First-principles data

formula, system, theory, distance between the central Si and the leaving Sb [Å], magnitude of the imaginary wavenumber [1/cm]
third transition state in the aqueous cleavage of the Si-Sb bond of SiF3-SbH2 (a cluster model of antimony-doped silicon) by water, "3 further explicit waters, in pure water, associative path; at this point: 3 H transfers", B3LYP-D4/C-PCM, 4.355, 1094